Calculated properties

wurtzite Al0.75Y0.25N(0001) film sandwiched between two Mo(110) electrodes under short-circuit boundary conditions, 8 cation planes thick, ordered alloy with zigzag chains of the rarer cation, bcc Mo strained to fit the film, single domain, at the interface that the polarization points toward; r²SCAN+rVV10 (remark: not checked against measurements; the electrode is strained by up to 5.1%; an interface reacted; the film reconstructed here); number of contacts from film Y to electrode Mo, normalized by interface area: 13.4 per nm²; min. contact length (film Y to electrode Mo): 2.91 Å; ⟨d⟩ of Y(film)–Mo(electrode) contacts: 3.50 Å